{"formula": "C4H7CdIN2OS2", "sg": "P21/c", "xc": "r2SCAN+rVV10", "electron effective mass at 12° from the normal to the bc plane [m₀]": 1.9, "electron effective mass along a direction 12° from [001] [m₀]": 5.8, "electron effective mass along b [m₀]": 9.9}
{"formula": "Ca3Sc2Si3O12", "sg": "Ia-3d", "xc": "r2SCAN meta-GGA", "electron density-of-states effective mass [m₀]": 0.91, "effective density of states in the conduction band at 300 K [per cm³]": 2.2e+19, "gap to the next-higher conduction band [eV]": 0.67, "mh* [m₀]": 3.7, "mdh* [m₀]": 3.0, "valence-band effective DOS at 300 K [per cm³]": 1.3e+20}
{"formula": "SrIr4Ge6", "sg": "I-42m", "xc": "r2SCAN meta-GGA", "imaginary part of the interband dielectric function at 3 eV": 19, "imaginary part of the interband dielectric function at 5 eV": 9.7}
{"formula": "Mn5Ge3", "sg": "C2/c", "xc": "r2SCAN meta-GGA", "magnetic polarization J [T]": 1.63, "spin polarization P at the Fermi energy [%]": -45, "measured": "Mn5Ge3 (P63/mcm): saturation magnetisation 1.343 T (bulk material)"}
{"formula": "SrPd2Sn", "sg": "R-3m", "xc": "r2SCAN meta-GGA", "intensity reflection coefficient at 450 nm [%]": 40, "intensity reflection coefficient at 550 nm [%]": 48, "intensity reflection coefficient at 633 nm [%]": 54, "intensity reflection coefficient at 650 nm [%]": 58}
{"formula": "KVSbI6", "sg": "P312", "xc": "r2SCAN+U+rVV10", "energy offset ΔE to the next same-spin valence band [eV]": 0.04}
{"formula": "Ca2Au2InAl3", "sg": "Cm", "xc": "r2SCAN meta-GGA", "G [GPa]": 44.3, "Young's modulus (Y) [GPa]": 110, "Poisson's coefficient ν": 0.24, "calculated density [g/cm^3]": 6.67, "bulk modulus [GPa]": 70.0, "universal anisotropy index A^U": 0.56}
{"formula": "Zr2GaC", "sg": "P63/mmc", "xc": "r2SCAN meta-GGA", "4d-projected electron count per Zr site in the occupied bands": 2.9, "DOS-weighted average of E − EF over occupied Zr 4d states [eV]": -2.35, "4s-projected electron count per Ga site in the occupied bands": 1.3, "DOS-weighted average of E − EF over occupied Ga 4s states [eV]": -5.62, "4p-projected electron count per Ga site in the occupied bands": 2.2, "DOS-weighted average of E − EF over occupied Ga 4p states [eV]": -1.74}
{"formula": "Ti3NbNi12", "sg": "P4/mmm", "xc": "r2SCAN meta-GGA", "volume-specific absorption cross-section σ_abs/V of a small sphere in H₂O (400–700 nm) [μm²/μm³]": 6.9, "volume-specific absorption cross-section σ_abs/V of a small sphere in H₂O (700–1350 nm) [μm²/μm³]": 1.6}
{"formula": "Rh2VAl", "sg": "P4/mmm", "xc": "r2SCAN meta-GGA", "Curie–Weiss θ [K]": -30}
{"formula": "Y4Mg3Co", "sg": "P4/mmm", "xc": "r2SCAN meta-GGA", "Y-4d N(EF) per eV per Y atom": 1.01, "Co-3d N(EF) per eV per Co atom": 0.15}
{"formula": "Ti2VCo3", "sg": "P-3m1", "xc": "r2SCAN meta-GGA", "bulk modulus B0 [GPa]": 173}